First-principles data

TiTeSe [#156] was studied in anisotropic Eliashberg theory in PBEsol, where its superconducting temperature by anisotropic Eliashberg theory equals 0.2 K.